Ta(NMe2)5 adsorbed on bare bixbyite Y2O3(111), adsorbed without dissociation, 0.52/nm²
functional: r2SCAN+rVV10
shortest bond from adsorbate C to surface Y: 2.95 Å
shortest bond from adsorbate N to surface Y: 2.47 Å
shortest bond from adsorbate Ta to surface O: 2.01 Å
largest change in Ta-N bond length on adsorption: 0.348 Å
largest change in C-H bond length on adsorption: -0.015 Å
largest change in C-N bond length on adsorption: 0.014 Å